Calculated properties

With the learned potential PET-OMATPES, we obtain for Cu₄O₅ (C2/m, monoclinic) an energy above the crystal of the lowest-lying other structure found after optimizing both solely with an ML potential of -30 meV/atom.

With the learned potential PET-MAD, we obtain for GaLi₃H₆ (R-3, rhombohedral) an energy above the crystal of the lowest-lying other structure found after optimizing both solely with an ML potential of -35 meV/atom.